According to r2SCAN + T-matrix and Boltzmann transport, Se on the O site (Se_O) in c-In2O3 (charge state q = 0) (remark: this method missed its lab check) has a defect concentration n_d that lowers κ_L by 10% at 300 K of 3.5e+19 cm⁻³ and a defect concentration n_d that lowers κ_L by 50% at 300 K of 8.1e+20 cm⁻³. At the PBEsol (partly with r2SCAN force constants) + T-matrix and Boltzmann transport level, P on the O site (P_O) in α-BeO (charge state -1, free-carrier scattering neglected, directionally averaged) (remark: the same calculation in r2SCAN missed its lab check on dopants that give free carriers; the defect's scattering is probably a little low; the change in the bonds probably reaches beyond the atoms calculated) shows a defect concentration n_d that lowers κ_L by 10% at 300 K of 7.2e+18 cm⁻³ and a defect concentration n_d that lowers κ_L by 50% at 300 K of 9.2e+19 cm⁻³. According to HSE06 (partly with r2SCAN force constants) + T-matrix and Boltzmann transport, La on the Ga site (La_Ga) in GaN (neutral defect, directionally averaged) (remark: the same calculation in r2SCAN missed its lab check; from a small supercell, whose images affect the defect strongly) has a defect concentration n_d that lowers κ_L by 10% at 300 K of 2.4e+18 cm⁻³ and a defect concentration n_d that lowers κ_L by 50% at 300 K of 5.2e+19 cm⁻³. According to r2SCAN + T-matrix and Boltzmann transport, La on the Si site (La_Si) in 4H-SiC (4H polytype, quasicubic silicon site, -1 charge state, without phonon-electron scattering, orientational average) (remark: this method missed its lab check on dopants that give free carriers; the defect's scattering is probably a little low) has a defect concentration n_d that lowers κ_L by 10% at 300 K of 1.7e+18 cm⁻³ and a defect concentration n_d that lowers κ_L by 50% at 300 K of 3e+19 cm⁻³. According to r2SCAN + T-matrix and Boltzmann transport, a Ni interstitial (Ni_i) in zincblende GeSi (ordered model, charge q = 0) (remark: this method missed its lab check; the real, disordered material conducts heat much less well; rough, as an atom is too loosely held to be harmonic) has a defect concentration n_d that lowers κ_L by 10% at 300 K of 3.1e+18 cm⁻³ and a defect concentration n_d that lowers κ_L by 50% at 300 K of 6.4e+19 cm⁻³. According to PBEsol (partly with r2SCAN force constants) + T-matrix and Boltzmann transport, Na on Ga's site in β-Ga2O3 in C2/m (octahedral Ga site, charge -2, no free-carrier scattering, averaged over directions) (remark: the same calculation in r2SCAN missed its lab check on dopants that give free carriers; the defect's scattering is probably a little low) has a defect concentration n_d that lowers κ_L by 10% at 300 K of 8.1e+19 cm⁻³. According to r2SCAN + T-matrix and Boltzmann transport, interstitial Zn in diamond cubic Si in Fd-3m (charge +1, 1 unpaired electron, no free-carrier scattering) (remark: this method missed its lab check on dopants that give free carriers; leaves out scattering by the defect's spin or reorientation) has a defect concentration n_d that lowers κ_L by 10% at 300 K of 3.7e+18 cm⁻³ and a defect concentration n_d that lowers κ_L by 50% at 300 K of 8.3e+19 cm⁻³. At the HSE06 (partly with r2SCAN force constants) + T-matrix and Boltzmann transport level, a Fe interstitial (Fe_i) in Ge (defect charge +1, spin moment 3 μ_B, phonon-electron scattering not included) (remark: the same calculation in r2SCAN missed its lab check on dopants that give free carriers; leaves out scattering by the defect's spin or reorientation; rough, as its electronic state depends on the k-points; rough, as an atom is too loosely held to be harmonic) shows a defect concentration n_d that lowers κ_L by 10% at 300 K of 6.5e+18 cm⁻³ and a defect concentration n_d that lowers κ_L by 50% at 300 K of 1.5e+20 cm⁻³. According to PBEsol (partly with r2SCAN force constants) + T-matrix and Boltzmann transport, Ba on Al's site in wurtzite AlN in P63mc (charge -1, no free-carrier scattering, averaged over directions) (remark: the same calculation in r2SCAN missed its lab check on dopants that give free carriers; the defect's scattering is probably a little low; from a small supercell, whose images affect the defect strongly) has a defect concentration n_d that lowers κ_L by 10% at 300 K of 1.5e+18 cm⁻³ and a defect concentration n_d that lowers κ_L by 50% at 300 K of 3.1e+19 cm⁻³. At the HSE06 (partly with r2SCAN force constants) + T-matrix and Boltzmann transport level, O on the As site (O_As) in GaAs (defects of charge +1, ignoring scattering from mobile carriers) (remark: the same calculation in r2SCAN missed its lab check on dopants that give free carriers; the defect's scattering is probably a little low) shows a defect concentration n_d that lowers κ_L by 10% at 300 K of 6.8e+18 cm⁻³ and a defect concentration n_d that lowers κ_L by 50% at 300 K of 1e+20 cm⁻³. At the HSE06 (partly with r2SCAN force constants) + T-matrix and Boltzmann transport level, Ta on B's site in zinc-blende BP in F-43m (neutral, 2 unpaired electrons) (remark: the same calculation in r2SCAN missed its lab check; leaves out scattering by the defect's spin or reorientation; from a small supercell, whose images affect the defect strongly) shows a defect concentration n_d that lowers κ_L by 10% at 300 K of 1.1e+18 cm⁻³ and a defect concentration n_d that lowers κ_L by 50% at 300 K of 1.7e+19 cm⁻³. At the PBEsol (partly with r2SCAN force constants) + T-matrix and Boltzmann transport level, Zr on Al's site in α-Al2O3 in R-3c (charge +1, no free-carrier scattering, averaged over directions) (remark: the same calculation in r2SCAN missed its lab check on dopants that give free carriers; the defect's scattering is probably a little low) shows a defect concentration n_d that lowers κ_L by 10% at 300 K of 2.2e+19 cm⁻³ and a defect concentration n_d that lowers κ_L by 50% at 300 K of 4.3e+20 cm⁻³. At the r2SCAN + T-matrix and Boltzmann transport level, N on the Sb site (N_Sb) in AlSb (charge state q = 0) (remark: this method missed its lab check) shows a defect concentration n_d that lowers κ_L by 10% at 300 K of 2.8e+18 cm⁻³ and a defect concentration n_d that lowers κ_L by 50% at 300 K of 5.3e+19 cm⁻³. At the r2SCAN + T-matrix and Boltzmann transport level, a vacancy on Zn's site in ZnInGaO4 in R3m (ordered model, charge -2, no free-carrier scattering, averaged over directions) (remark: this method missed its lab check on dopants that give free carriers; the defect's scattering is probably a little low; the real, disordered material conducts heat much less well; a lower structure may have been missed; this charge state may not be the stable one) shows a defect concentration n_d that lowers κ_L by 10% at 300 K of 2.6e+19 cm⁻³ and a defect concentration n_d that lowers κ_L by 50% at 300 K of 4.7e+20 cm⁻³. According to HSE06 (partly with r2SCAN force constants) + T-matrix and Boltzmann transport, Mo on the Ga site (Mo_Ga) in GaP (defect charge +1, spin moment 2 μ_B, phonon-electron scattering not included) (remark: the same calculation in r2SCAN missed its lab check on dopants that give free carriers; the defect's scattering is probably a little low; leaves out scattering by the defect's spin or reorientation; from a small supercell, whose images affect the defect strongly) has a defect concentration n_d that lowers κ_L by 10% at 300 K of 1.1e+19 cm⁻³ and a defect concentration n_d that lowers κ_L by 50% at 300 K of 1.5e+20 cm⁻³. At the HSE06 (partly with r2SCAN force constants) + T-matrix and Boltzmann transport level, substitutional Ca (Ca_C) in cubic diamond (C) (q = -1, 1 unpaired spin, without phonon-carrier scattering) (remark: the same calculation in r2SCAN missed its lab check on dopants that give free carriers; leaves out scattering by the defect's spin or reorientation; from a small supercell, whose images affect the defect strongly) shows a defect concentration n_d that lowers κ_L by 10% at 300 K of 1.1e+18 cm⁻³ and a defect concentration n_d that lowers κ_L by 50% at 300 K of 1.6e+19 cm⁻³. At the r2SCAN + T-matrix and Boltzmann transport level, Y on the Sn site (Y_Sn) in rutile SnO2 (charge state -1, free-carrier scattering neglected, directionally averaged) (remark: this method missed its lab check on dopants that give free carriers; the defect's scattering is probably a little low) shows a defect concentration n_d that lowers κ_L by 10% at 300 K of 5.8e+19 cm⁻³. According to PBEsol (partly with r2SCAN force constants) + T-matrix and Boltzmann transport, an O interstitial (O_i) in β-Si3N4 (neutral defect, directionally averaged) (remark: the same calculation in r2SCAN missed its lab check; this method makes the pure crystal's conductivity far too high; a defect's relative effect may be much too large) has a defect concentration n_d that lowers κ_L by 10% at 300 K of 1.5e+19 cm⁻³ and a defect concentration n_d that lowers κ_L by 50% at 300 K of 2.8e+20 cm⁻³. At the PBEsol (partly with r2SCAN force constants) + T-matrix and Boltzmann transport level, P on the Hf site (P_Hf) in m-HfO2 (orientational average, P in an off-center position, net defect charge -1, free-carrier scattering omitted) (remark: the same calculation in r2SCAN missed its lab check on dopants that give free carriers; the defect's scattering is probably a little low; the host's anharmonic force constants fit less well than usual) shows a defect concentration n_d that lowers κ_L by 10% at 300 K of 5.7e+19 cm⁻³ and a defect concentration n_d that lowers κ_L by 50% at 300 K of 8.7e+20 cm⁻³. At the PBEsol (partly with r2SCAN force constants) + T-matrix and Boltzmann transport level, Cu on the Al site (Cu_Al) in AlAs (defects of charge -2, ignoring scattering from mobile carriers) (remark: the same calculation in r2SCAN missed its lab check on dopants that give free carriers; the defect's scattering is probably a little low) shows a defect concentration n_d that lowers κ_L by 10% at 300 K of 7e+18 cm⁻³ and a defect concentration n_d that lowers κ_L by 50% at 300 K of 1.1e+20 cm⁻³. At the HSE06 (partly with r2SCAN force constants) + T-matrix and Boltzmann transport level, C on Mg's site in MgO in Fm-3m (charge -2, 2 unpaired electrons, C relaxed off the site, like an interstitial beside a vacancy, no free-carrier scattering) (remark: the same calculation in r2SCAN missed its lab check on dopants that give free carriers; the defect's scattering is probably a little low; leaves out scattering by the defect's spin or reorientation) shows a defect concentration n_d that lowers κ_L by 10% at 300 K of 1.3e+19 cm⁻³ and a defect concentration n_d that lowers κ_L by 50% at 300 K of 1.6e+20 cm⁻³. At the PBEsol (partly with r2SCAN force constants) + T-matrix and Boltzmann transport level, Be on the B site (Be_B) in cubic BN in F-43m, cubic (defects of charge -1, ignoring scattering from mobile carriers) (remark: the same calculation in r2SCAN missed its lab check on dopants that give free carriers; the defect's scattering is probably a little low) shows a defect concentration n_d that lowers κ_L by 10% at 300 K of 6.3e+19 cm⁻³ and a defect concentration n_d that lowers κ_L by 50% at 300 K of 9.8e+20 cm⁻³. At the PBEsol (partly with r2SCAN force constants) + T-matrix and Boltzmann transport level, La on In's site in zinc-blende InP in F-43m (neutral) (remark: the same calculation in r2SCAN missed its lab check; from a small supercell, whose images affect the defect strongly) shows a defect concentration n_d that lowers κ_L by 10% at 300 K of 9.8e+17 cm⁻³ and a defect concentration n_d that lowers κ_L by 50% at 300 K of 2.4e+19 cm⁻³. According to HSE06 (partly with r2SCAN force constants) + T-matrix and Boltzmann transport, Al on Zr's site in monoclinic ZrO2 in P21/c (charge -1, no free-carrier scattering, averaged over directions) (remark: the same calculation in r2SCAN missed its lab check on dopants that give free carriers; the defect's scattering is probably a little low; the host's anharmonic force constants fit less well than usual) has a defect concentration n_d that lowers κ_L by 10% at 300 K of 7.5e+19 cm⁻³. At the r2SCAN + T-matrix and Boltzmann transport level, Cd on Zn's site in ZnTe in F-43m (neutral) (remark: this method missed its lab check; a lower structure may have been missed; this charge state may not be the stable one) shows a defect concentration n_d that lowers κ_L by 10% at 300 K of 4e+19 cm⁻³ and a defect concentration n_d that lowers κ_L by 50% at 300 K of 7.3e+20 cm⁻³.